Computed values

GW (G0W0 from r2SCAN) run on KAlTe2 (I4/mcm) finished: theoretical band-gap energy = 3.08 eV
r²SCAN run on W5Cr (Cmmm, No. 65) finished: bulk elastic modulus = 309 GPa
r²SCAN run on Hf2ZnAs (P21/m) finished: Hf 5d partial density of states at the Fermi level per eV per Hf atom = 0.75, Zn 3d partial density of states at the Fermi level per eV per Zn atom = 0.024, As 4s partial density of states at the Fermi level per eV per As atom = 0.008, As 4p partial density of states at the Fermi level per eV per As atom = 0.055
r²SCAN run on La2Rh3Ge (R-3m, No. 166) finished: interband part of Im ε(ω) at a photon energy of 0.5 eV = 39, interband part of Im ε(ω) at a photon energy of 0.75 eV = 35, interband part of Im ε(ω) at a photon energy of 1 eV = 37, interband part of Im ε(ω) at a photon energy of 1.25 eV = 31, interband part of Im ε(ω) at a photon energy of 1.5 eV = 28, interband part of Im ε(ω) at a photon energy of 2 eV = 21
HSE06 run on NaZnVCl6 (P-31c, No. 163) finished: maximum magnitude of the atomic-sphere moment μ(V) = 1.76 μB
r²SCAN run on Ca2Ru2Si2C (C2/m, No. 12) finished: magnitude of the Ru quadrupole coupling constant = 17.7 MHz, highest ν_NQR(Ru) = 4.85 MHz, principal component of the electric field gradient at the silicon site = 3.47 ×10²¹ V/m², asymmetry parameter of the electric field gradient at Si = 0.77, principal component of the electric field gradient at the carbon site = -3.43 ×10²¹ V/m², asymmetry parameter of the electric field gradient at C = 0.51
r²SCAN run on La3RhGa (C2/m, No. 12) (remark: metallic, and in good metals electrons carry most of the heat) finished: B/G ratio = 2.99, compressional wave velocity = 3.06 km s⁻¹, shear wave velocity = 1.47 km s⁻¹, mean acoustic wave velocity = 1.65 km s⁻¹, TD = 161 K, κ_min = 0.36 W/m·K
r²SCAN run on Cs9Tl4O3 (I23, No. 197) finished: Cs 5p PDOS per atom integrated over occupied states = 5.9, barycentre of the filled part of the Cs 5p band referenced to the Fermi energy = -9.79 eV, Tl 6s PDOS per atom integrated over occupied states = 1.5, barycentre of the filled part of the Tl 6s band referenced to the Fermi energy = -5.79 eV, Tl 6p PDOS per atom integrated over occupied states = 2.0, barycentre of the filled part of the Tl 6p band referenced to the Fermi energy = -1.67 eV